DFT-HSE06 run on Mg4ZrAg5(110) surface [#123], 4.5 Å thick (remark: doubtful: it includes the strain energy of another functional's geometry) finished: surface energy γ = 0.99 J m-2
r2SCAN+D4 run on BeHgS2 [R3m], (11-20) surface, 3.7 Å film finished: surface energy γ = 0.24 J m-2
DFT-r2SCAN run on TiCu3 [Pmmn], (100) surface, 8.5 Å film finished: surface energy γ = 1.94 J m-2
r2SCAN+SOC run on AuCu5 [Cmmm], (100) surface, 3.7 Å film finished: surface energy γ = 1.60 J m-2
PET-OMat-S (machine-learned potential) run on CeCrS3(010) surface [#62], 7.4 Å thick finished: surface energy γ = 0.70 J m-2
EAM (force field) run on Ag4Al5(100) surface [#2], 4.0 Å thick finished: surface energy γ = 1.23 J m-2
DFT-r2SCAN run on Sc6Zr2O [C2/m], (100) surface, 11.6 Å film finished: surface energy γ = 1.41 J m-2
DFT (LDA) run on Ni5As(110) surface [#12], 8.1 Å thick (remark: doubtful: it includes the strain energy of another functional's geometry) finished: surface energy γ = 2.13 J m-2
DFT-r2SCAN run on RuRhCoAl3(11-20) surface [#156], 8.3 Å thick finished: surface energy γ = 2.47 J m-2
PET-OMat-S+D3(BJ) (machine-learned potential) run on In2AlAs3(100) surface [#5], 6.3 Å thick finished: surface energy γ = 0.80 J m-2
SevenNet-0 (machine-learned potential) run on VPdAu(110) surface [#107], 13.6 Å thick finished: surface energy γ = 1.40 J m-2
SevenNet-l3i5 (machine-learned potential) run on Tl2RuCl2Br4(110) surface [#12], 17.0 Å thick finished: surface energy γ = 0.03 J m-2